Calculated properties

beta-trisilicon tetranitride, C-C pair (C_Si–C_N), charge 0, spin 1/2, on the N site with 3 Si at a mean 1.73 Å, about Cs symmetry, nucleus: N with 1 C at 1.53 Å and 2 Si at 1.77 Å, 2.51 Å from the atom with the most spin, mean of 2 alike by DD-PBE0 on HSE06 geometries (remark: the sign means little, as η is near 1) -> ¹⁴N NQCC -4.04 MHz